DFT results

| compound | system | functional | remark | thermodynamically stable charge state with E<sub>F</sub> at the 4H-SiC valence band maximum [e] | stable charge state for E<sub>F</sub> at the 4H-SiC conduction band minimum [e] |
|---|---|---|---|---|---|
| C vacancy with added 3 H near the interface of nitrided SiO2 on the polar faces of 4H-SiC | nitrided SiO<sub>2</sub>/4H-SiC interface 1 (Si face, (0001)), 3.8 Å into the 4H-SiC | hybrid DFT (HSE06) | one site in one model; shallow levels aren't counted | 3 | -1 |